We ran ωB97X-D3(BJ) on the gas-phase reaction Hf(N(CH3)2)3Cp + Si(NH2)4 → Hf(N(CH3)2)2(NH2)Cp + Si(NH2)3(N(CH3)2) (second reactant: a molecular model of an amino group; surface modeled: silicon nitride) and found that its ΔS of reaction at 1 bar and 298 K is 16.0 J/(mol K) and its zero-point energy difference (products minus reactants) is -0.8 kJ/mol.

When an O atom (bonded to 1 Ga and 3 Zn; 2.61 Å from the defect) at an O vacancy (charge 0; the missing O was bonded to 1 Ga and 3 Zn; nearest metals Zn at 1.5 Å, Zn at 1.6 Å, Zn at 1.9 Å, Ga at 1.9 Å and Zn at 3.7 Å) in amorphous Ga-Zn-O with Ga:Zn = 1:1 is calculated with DFT-r2SCAN (remark: not checked against measurements; a learned potential made the glass; with the core hole its sign may differ), the initial-state O 1s core-level binding energy shift relative to the O average in the defect-free film is 0.31 eV and the ΔEB(O 1s, initial state) with respect to the same site in the defect-free cell is 0.22 eV.

When a rearranged bare (0001)-oriented beta-Si₃N₄ surface that has adsorbed 2.7 × 10¹⁴ HF molecules/cm² (1.50 nm² supercell) is calculated with r2SCAN+rVV10 (remark: a rebuilt layer, which a real surface needn't reach), the initial mean Bader charge of surface Si later bonded to 1 added F is 3.06 e, the mean net atomic charge (Bader) after modification, surface Si with 1 added F neighbours is 3.24 e, the mean interatomic distance, prior to modification, along the Si–N back bonds that stay intact, for surface Si binding 1 added F is 1.725 Å and the mean Si–N back-bond length after modification, intact back bonds of surface Si bonded to 1 added F is 1.742 Å.

When an ordered monolayer of the thiol C6HF5S (R-SH → RS* + ½ H2, R = pentafluorophenyl) on bare TiN(100) (3.74 molecules per nm², 2 per cell) is calculated with rev-vdW-DF2 (remark: this kind of calculation missed its lab check; such changes were mostly too negative), the WF shift vs. uncoated substrate is 2.62 eV.

When one impact of a neutral 25 eV H atom on amorphous InGaZnO₄ with no surface termination (normal incidence, impact line 0.86 Å from an O atom 2.0 Å below the top and 1.02 Å from a Zn atom 2.0 Å below the top, slab at 0 K, at peak force on the projectile) is calculated with r2SCAN+rVV10 on r2SCAN geometries (remark: not checked against measurements; one trajectory, not a mean; a learned potential made the glass), the potential energy with respect to the substrate at rest and the projectile at infinite separation is 3.62 eV.

When the fourth transition state in the aqueous cleavage of the Si-O bond of Si(OSi(OH)3)F2-OSi(OH)3 (a cluster model of SiO2) by HF2⁻ (3 further explicit waters, etchant at 1 mol/L, associative path; at this point: Si-O breaks) is calculated with B3LYP-D4/C-PCM, the length of the Si–O bond to the leaving group is 2.948 Å and the imag. freq. (abs. value) is 58 cm⁻¹.

When the carbon-scandium pair (CN–ScAl) in w-aluminum nitride (lowest formation energy configuration for each q) is calculated with DFT-HSE06 (remark: the pair may not be bound; not checked against measurements), the defect relaxation volume in charge state -1 at EF = E_VBM is 10.9 Å^3, the relaxation volume ΔV_rel of the -1 charge state, Fermi energy at the conduction band edge is 3.9 Å^3, the slope of defect formation energy vs. (001) biaxial tensile strain, charge state -1, Fermi level at VBM is -413 meV/% and the formation energy change per unit tensile strain under [100] uniaxial stress, q = -1, EF at the valence band maximum is -147 meV/%.

When the reaction AlH(CH3)2* → Al(CH3)2* + H* on Al-terminated Al3Ti(110) precovered with 3.6 CH3CH(CH3)O per nm² (1.4 nm² cell) is calculated with r2SCAN+rVV10//rev-vdW-DF2 (remark: this method puts whole depositions too far uphill; the layer rearranges into a higher form than its reference, and a lower one may exist; an adsorbed state may be short-lived), the ΔE of reaction with adsorbates at infinite separation is -0.94 eV.